Compound & Space group & Case & Theory & Remark & Net spin on the atom (in its Voronoi cell) [electrons] & Net p spin on the atom (in its PAW sphere) [electrons] & Net d spin on the atom (in its PAW sphere) [electrons] \\
\hline
diamond cubic Si & Fd-3m & In on Si's site, charge 0, spin 1/2, about Cs symmetry, nucleus: Si with 4 Si at 2.33 to 2.36 Å, 2.33 Å from the atom with the most spin & HSE06 hybrid DFT & the cell is far too small for this state & 0.016 & 0.005 & 0.002 \\